{"formula": "magnesium lanthanum silver silicide (MgLaAgSi2)", "sg": "I-4m2", "xc": "HSEsol", "average DOS within approximately ±0.4 eV of the Fermi level [states/eV per atom]": 0.326}
{"formula": "ScZr2Fe", "sg": "Pnma", "case": "W substituting for Sc, 25% W", "xc": "DFT (r2SCAN)", "average DOS within approximately ±0.4 eV of the Fermi level [states/eV per atom]": 1.044}
{"formula": "Ag-Al compound Ag2Al", "sg": "Cm", "xc": "DFT-PBEsol", "average DOS within approximately ±0.4 eV of the Fermi level [states/eV per atom]": 0.272}
{"formula": "thallium chromium selenide (TlCr3Se5)", "sg": "P-1", "xc": "HSE12s", "average DOS within approximately ±0.4 eV of the Fermi level [states/eV per atom]": 0.016, "maximum atom-resolved spin moment [Bohr magnetons]": 3.221}
{"formula": "Ba3Sr3Ir3Al2Ga", "sg": "Cm", "xc": "SG4", "average DOS within approximately ±0.4 eV of the Fermi level [states/eV per atom]": 0.828, "E_mix (ref. BaSrIrGa and BaSrIrAl, both R3m) [meV per atom]": -1.109}
{"formula": "La-Pd-Ag compound La3Pd2Ag", "sg": "R-3c", "case": "neutral lanthanum vacancy defect, 24-atom cell", "xc": "DFT-PBEsol", "average DOS within approximately ±0.4 eV of the Fermi level [states/eV per atom]": 0.867}
{"formula": "Ga2Al6N7P", "sg": "P3m1", "case": "neutral aluminum on the gallium site (next to 4 N), 48-atom cell", "xc": "r²SCAN+SOC", "average DOS within approximately ±0.4 eV of the Fermi level [states/eV per atom]": 0.055}
{"formula": "IrO2", "sg": "Pa-3", "xc": "DFT (r2SCAN)", "average DOS within approximately ±0.4 eV of the Fermi level [states/eV per atom]": 0.616}
{"formula": "A15 Nb3Sn", "sg": "Pm-3n", "xc": "WC", "average DOS within approximately ±0.4 eV of the Fermi level [states/eV per atom]": 1.184}
{"formula": "B1 hafnium(III) nitride", "case": "zirconium substituting for hafnium, 1 in 27", "xc": "DFT-PBEsol", "average DOS within approximately ±0.4 eV of the Fermi level [states/eV per atom]": 0.283}
{"formula": "Mg3Y3PdCuAl", "sg": "P3", "xc": "r²SCAN+D3(BJ)-ATM", "average DOS within approximately ±0.4 eV of the Fermi level [states/eV per atom]": 0.690}
{"formula": "Sr2Ag3InBi4", "sg": "C222", "xc": "SOGGA", "average DOS within approximately ±0.4 eV of the Fermi level [states/eV per atom]": 0.309}
{"formula": "Ag2CuSbTe4", "sg": "I-42m", "xc": "OFR2", "average DOS within approximately ±0.4 eV of the Fermi level [states/eV per atom]": 0.468}
{"formula": "HfSnS3Te", "sg": "P3m1", "case": "Sb substituting for S (site 2 of 3), 1 in 12", "xc": "HSE06+D3(BJ)", "remark": "doubtful", "average DOS within approximately ±0.4 eV of the Fermi level [states/eV per atom]": 0.178}
{"formula": "nickel cobalt ruthenium silicide (NiCoRuSi2)", "sg": "Pmma", "xc": "DFT (r2SCAN)", "average DOS within approximately ±0.4 eV of the Fermi level [states/eV per atom]": 0.506}
{"formula": "W-Rh-Pt-Ni compound WRhPtNi", "sg": "I-4m2", "case": "neutral nickel vacancy defect, 32-atom cell", "xc": "hybrid DFT (HSE06)", "average DOS within approximately ±0.4 eV of the Fermi level [states/eV per atom]": 0.418}
{"formula": "Co3Ni2Si10", "sg": "I4/mmm", "case": "Zn substituting for Si (site 1 of 3), 5% Zn", "xc": "r²SCAN+rVV10", "average DOS within approximately ±0.4 eV of the Fermi level [states/eV per atom]": 0.258}
{"formula": "elemental selenium", "sg": "Pm-3m", "xc": "hybrid DFT (HSE06)", "average DOS within approximately ±0.4 eV of the Fermi level [states/eV per atom]": 0.436}
{"formula": "ordered PuSb0.25P0.75", "sg": "Pm-3m", "xc": "MGGAC", "average DOS within approximately ±0.4 eV of the Fermi level [states/eV per atom]": 1.161, "spin polarization P close to the Fermi level [%]": 86.42, "maximum atom-resolved spin moment [Bohr magnetons]": 4.963}
{"formula": "WPt6Cu", "sg": "P4/mmm", "case": "Ni substituting for Cu, 1 in 4", "xc": "r²SCAN+rVV10", "average DOS within approximately ±0.4 eV of the Fermi level [states/eV per atom]": 0.644, "spin polarization P close to the Fermi level [%]": -6.56, "total spin magnetic moment of the cell [Bohr magnetons]": 1.989, "maximum atom-resolved spin moment [Bohr magnetons]": 1.167}
{"formula": "tin titanium platinum selenide (SnTiPtSe6)", "sg": "P312", "xc": "LDA+SOC", "average DOS within approximately ±0.4 eV of the Fermi level [states/eV per atom]": 0.403}
{"formula": "Nb-Mo compound NbMo7", "sg": "R-3m", "xc": "r²SCAN-L", "average DOS within approximately ±0.4 eV of the Fermi level [states/eV per atom]": 0.559}
{"formula": "indium cobalt antimonide (InCoSb)", "sg": "F-43m", "xc": "GAM", "average DOS within approximately ±0.4 eV of the Fermi level [states/eV per atom]": 0.785}
{"formula": "Mg6InGa5", "sg": "C2/m", "xc": "r²SCAN+D3(BJ)", "average DOS within approximately ±0.4 eV of the Fermi level [states/eV per atom]": 0.316}